Computed values

Formula, Functional, Remark, Reaction threshold energy from thermochemistry at 0 K [eV]
gas-phase ion-pair formation e⁻ + MoOCl(OiPr) → MoOCl⁻ + OiPr⁺ (rearranged) + e⁻, PBE0-D3(BJ)//ωB97X-D3(BJ), not checked against measurements; a ground state's spin is unsure, 8.45
gas-phase dissociative ionization e⁻ + SnEtCl2 → SnCl2⁺ + C2H5 + 2 e⁻, CCSD(T)//ωB97X-D3(BJ), not checked against measurements, 10.86